Computed values

YHfIr2Al [I-4m2, No. 119] by HSEsol => volume 19.2 Å^3/atom
Na3TaSe4 [I-42m, No. 121], 3 GPa by DFT-PBEsol => volume 28.4 Å^3/atom
Ge3S3SeTe2 [P31m, No. 157], constrained to the Hf3S3SeTe2 lattice by r2SCAN+D3(BJ) (remark: without LO-TO splitting) => top zone-centre optical mode 307 cm^-1
Ag3Al2GaS6 [P31m, No. 157] by MGGAC (remark: doubtful) => CBM effective mass 0.47 m_0
Be2GeSiAs4 [I-4, No. 82] by SevenNet-l3i5 (machine-learned potential) => volume 19.8 Å^3/atom
InSn [P-6m2, No. 187] by PET-OMAD-S (machine-learned potential) => volume 26.0 Å^3/atom
TaV2W2Mo [Amm2, No. 38], constrained to the TaNb2W2Mo lattice by DFT-PBEsol => density of states within about 0.2 eV of the Fermi energy 1.005 states/eV per atom, direction-averaged ωp 5.866 eV, ⟨ρλ⟩ (orientational average) 7.340 10⁻¹⁶ Ω m²
CaPtBi2 [P-6m2] by RPA@r2SCAN (remark: doubtful: it includes the strain energy of another functional's geometry) => mixing energy relative to CaBi and PtBi in the P63/mmc structure 207.4 meV/atom